Simulation summary

[B3LYP+D4] CdZn4S5(11-20) (R3m, no. 160), 7.7 Å film: ionization energy = 6.86 eV
[DFT (PBE)] Hf3S5Te, two-dimensional structure (remark: doubtful): ionization energy = 5.10 eV
[DFT (PBE)] GaAlSb2(11-20) (R3m, no. 160), 6.6 Å film: ionization energy = 4.75 eV
[DFT (PBE)] rock-salt AgCl (Fm-3m), (001) surface, 8.4 Å film: ionization energy = 5.58 eV [experimental value: AgCl (Fm-3m): ionisation energy 6 eV (photoemission threshold)]